First-principles data

| Crystal | Symmetry | Case | Functional | Remark | Overall reaction energy per atom removed [eV] |
|---|---|---|---|---|---|
| amorphous Al2O3 with 7.2 F per nm² | - | reaction Al* + 3 F* + HI(g) → Al vacancy + AlF2I(g) + HF(g) at a top Al atom (originally bonded to 2 O and 2 F), 1.11 nm² cell | rev-vdW-DF2//r²SCAN+rVV10 | r2SCAN+rVV10 missed its lab check on which materials etch; one patch of a glass that a learned potential made; the surface is metastable, as it has a lower form | 3.11 |
| YF3(010) | - | reaction Y* + 3 F* + Ga(NMe2)3(g) → Y vacancy + YF2(NMe2)(g) + GaF(NMe2)2(g) at a top Y atom (originally bonded to 8 F), 1.66 nm² cell | rev-vdW-DF2//r²SCAN+rVV10 | r2SCAN+rVV10 missed its lab check on which materials etch | 6.24 |
| HfF4(100) with one added HfF4 unit | - | reaction Hf* + 4 F* + 2 CH4(g) → HfF2(CH3)2(g) + 2 HF(g) at the added Hf atom (originally bonded to 6 F), 1.52 nm² cell | rev-vdW-DF2//r²SCAN+rVV10 | r2SCAN+rVV10 missed its lab check on which materials etch | 5.96 |
| amorphous GaF3 | - | reaction Ga* + 3 F* + 3 HCl(g) → Ga vacancy + GaCl3(g) + 3 HF(g) at a top Ga atom (originally bonded to 5 F), 1.39 nm² surface cell | r²SCAN+rVV10 | this method missed its lab check on which materials etch; one site of one small amorphous model | 1.96 |
| β-ZrF4 (-111) surface | - | reaction Zr* + 4 F* + 2 Sn(acac)2(g) → Zr vacancy + ZrF2(acac)2(g) + 2 SnF(acac)(g) at a top Zr atom (originally bonded to 6 F), 1.80 nm² surface cell | rev-vdW-DF2//r²SCAN+rVV10 | r2SCAN+rVV10 missed its lab check on which materials etch | 1.26 |
| fluorinated rutile SnO2(110), with 9.3 F per nm² | - | reaction Sn* + 4 F* + Hhfac(g) → Sn vacancy + SnF3(hfac)(g) + HF(g) at a top Sn atom (originally bonded to 5 O and 1 F), 1.29 nm² cell | HSE06-D3(BJ)//r²SCAN+rVV10 | r2SCAN+rVV10 missed its lab check on which materials etch; sensitive to the slab's thickness | 5.57 |
| In2O3 (bulk) | Ia-3 | etch reaction 1/2 In2O3(s) + 3 HCl(g) + NMe3(g) → InCl3(NMe3)(g) + 1.5 H2O(g) | HSE06-D3(BJ)//r²SCAN+rVV10 | only r2SCAN+rVV10 has a lab check's verdict; the last uptake includes an O atom's return to its site | -1.85 |
| bare Cu2O(111) | - | reaction Cu* + Htfac(g) → Cu vacancy holding 1 H + Cu(tfac)(g) (tfac = trifluoroacetylacetonate) at a top Cu atom (originally bonded to 1 O), 1.24 nm² cell | r²SCAN+rVV10 | this method missed its lab check on which materials etch; its electronic state is in doubt | 1.67 |
| amorphous HfO2 (6.7 F nm⁻²) | - | reaction Hf* + 4 F* + Hacac(g) → Hf vacancy + HfF3(acac)(g) + HF(g) at a top Hf atom (originally bonded to 5 F and 1 O), 1.19 nm² surface cell | RPBE//r²SCAN+rVV10 | r2SCAN+rVV10 missed its lab check on which materials etch; one patch of a glass that a learned potential made; the surface is metastable, as it has a lower form | 1.57 |
| amorphous AlOF | - | reaction Al* + 3 F* + 3 C2H6(g) → Al vacancy + Al(C2H5)3(g) + 3 HF(g) at a top Al atom (originally bonded to 4 F and 2 O), in a rebuilt form of the surface, 1.39 nm² cell | r²SCAN+rVV10 | this method missed its lab check on which materials etch; one site of one small amorphous model | 11.85 |
| HfF4 (100) | - | reaction Hf* + 4 F* + THF(g) → Hf vacancy + HfF4(THF)(g) at a top Hf atom (originally bonded to 6 F), 1.52 nm² surface cell | RPBE//r²SCAN+rVV10 | not checked against measurements | 0.29 |
| α-AlF3(11-20) | - | reaction Al* + 3 F* + NH3(g) → Al vacancy + AlF3(NH3)(g) at a top Al atom (originally bonded to 5 F), 1.39 nm² cell | r²SCAN+rVV10 | not checked against measurements | 2.41 |
| LaF3 (bulk) | P-3c1 | etch reaction LaF3(s) + 2 HCl(g) → LaFCl2(g) + 2 HF(g) | rev-vdW-DF2//r²SCAN+rVV10 | only r2SCAN+rVV10 has a lab check's verdict | 4.12 |
| MgF2 (110) | - | reaction Mg* + 2 F* + 2 HCl(g) → Mg vacancy + MgCl2(g) + 2 HF(g) at a top Mg atom (originally bonded to 5 F), 1.58 nm² surface cell | r²SCAN+rVV10 | this method missed its lab check on which materials etch | 5.79 |
| bulk Ga2O3 | C2/m | etch reaction 1/2 Ga2O3(s) + 3 HCl(g) + PMe3(g) → GaCl3(PMe3)(g) + 1.5 H2O(g) | HSE06-D3(BJ)//r²SCAN+rVV10 | only r2SCAN+rVV10 has a lab check's verdict | -1.80 |
| CuCl2 (001) | - | reaction Cu* + 2 Cl* + CH3CN(g) → Cu vacancy + CuCl2(CH3CN)(g) at a top Cu atom (originally bonded to 4 Cl), 1.67 nm² surface cell | RPBE//r²SCAN+rVV10 | not checked against measurements; a lower magnetic state may exist; its electronic state is in doubt | 0.74 |